{"formula": "orthorhombic Rb2CrAs2", "sg": "Ibam", "xc": "r²SCAN+rVV10", "electrons per atom (filled shells, As 4p)": 4.1, "band centre from the Fermi level (filled shells, As 4p) [eV]": -2.28}
{"formula": "tetragonal CeRh2Sn2", "sg": "P4/nmm", "xc": "r²SCAN", "magnetic moment [μB per atom]": 0.0}
{"formula": "RaCl4", "sg": "C2/m", "xc": "r²SCAN + SOC", "r2SCAN gap with the coupling [eV]": 2.88}
{"formula": "tetragonal Y2MgSe3", "sg": "I4/mmm", "xc": "r²SCAN", "interband ε2 (0.5 eV)": 3.5, "interband ε2 (0.75 eV)": 24, "interband ε2 (1 eV)": 11, "interband ε2 (1.25 eV)": 4.9, "interband ε2 (1.5 eV)": 3.9, "interband ε2 (2 eV)": 6.8}
{"formula": "monoclinic Ca2W2N5", "sg": "C2/m", "xc": "r²SCAN", "interband ε2 (0.5 eV)": 0.00, "interband ε2 (0.75 eV)": 0.02, "interband ε2 (1 eV)": 0.61, "interband ε2 (1.25 eV)": 2.5, "interband ε2 (1.5 eV)": 2.9, "interband ε2 (2 eV)": 4.3}
{"formula": "tetragonal SrBiS2F", "sg": "P4/nmm", "xc": "r²SCAN+rVV10", "mean Bader basin volume (Sr) [Å³]": 17.0, "mean Bader basin volume (Bi) [Å³]": 23.0, "mean Bader basin volume (S) [Å³]": 29.8, "mean Bader basin volume (F) [Å³]": 13.3}
{"formula": "PbNi(SO4)2", "sg": "C2/m", "xc": "HSE", "sizes of the largest moments within atomic spheres (Ni) [μB]": 1.75}
{"formula": "lammerite (Cu3(AsO4)2)", "sg": "P2_1/c", "xc": "r²SCAN+U", "largest spin moment within a sphere [μB]": 0.74, "mean spin splitting in the top 1 eV of filled states [eV]": 0.016, "mean spin splitting in the bottom 1 eV of empty states [eV]": 0.011, "best other order less best altermagnet [meV per magnetic atom]": 2.0}
{"formula": "orthorhombic KSF5", "sg": "Pnma", "xc": "HSE", "calculated band gap [eV]": 6.6}
{"formula": "orthorhombic Ru2InP", "sg": "Pmmn", "xc": "r²SCAN", "field gradient Vzz (Ru) [×10²¹ V/m²]": 6.64, "field gradient's asymmetry (Ru)": 0.30, "quadrupole coupling size (Ru) [MHz]": 73.8, "highest NQR line (Ru) [MHz]": 21.8, "field gradient Vzz (In) [×10²¹ V/m²]": -15.1, "field gradient's asymmetry (In)": 0.53}
{"formula": "rhombohedral Rh3Se8", "sg": "R-3", "xc": "r²SCAN", "plasma frequency [eV]": 2.37, "rms Fermi velocity [×10⁵ m/s]": 3.95, "resistivity times mean free path [×10⁻¹⁶ Ω m²]": 36.7, "lowest plasma frequency [eV]": 1.08, "highest plasma frequency [eV]": 2.80, "resistivity times mean free path along best axis [×10⁻¹⁶ Ω m²]": 26.7}
{"formula": "ZrTa3", "sg": "Cmmm", "xc": "r²SCAN", "volume [Å³ per atom]": 19}
{"formula": "monoclinic Ca2MnNbO6", "sg": "P2_1/m", "xc": "r²SCAN+U", "electrons per atom (filled shells, Mn 3d)": 4.9, "band centre from the valence band top (filled shells, Mn 3d) [eV]": -3.63, "electrons per atom (filled shells, Nb 4d)": 2.6, "band centre from the valence band top (filled shells, Nb 4d) [eV]": -4.77, "electrons per atom (filled shells, O 2p)": 5.1, "band centre from the valence band top (filled shells, O 2p) [eV]": -3.10}
{"formula": "tetragonal Cr3Mn", "sg": "P4/mmm", "xc": "r²SCAN", "mean Bader basin volume (Cr) [Å³]": 13.4, "mean Bader basin volume (Mn) [Å³]": 13.8}
{"formula": "monoclinic Au12In5Si2", "sg": "C2/m", "xc": "r²SCAN", "resistivity times mean free path along worst axis [×10⁻¹⁶ Ω m²]": 25.5}
{"formula": "monoclinic LaAlS3", "sg": "P2_1/c", "xc": "r²SCAN", "formation energy [eV per atom]": -1.8}